Crystal; Case; Method; Remark; IR intensity per cell with the field normal to the surface [km/mol]
(101)-oriented alpha-cristobalite SiO2 with 4.9 Q3 Si-OH surface sites per nm²; band of the bend of OH bonded to Ga and Si (one mode per cell) at the reacting site after the step O-SiMe3* + GaMe3 → O-GaMe2* + SiMe4 (earlier: SiMe3(NMe2) binds at O-H and loses NMe2 as HNMe2), 1.6 nm² cell; rev-vdW-DF2; "not checked against measurements; the product may have lower forms"; 56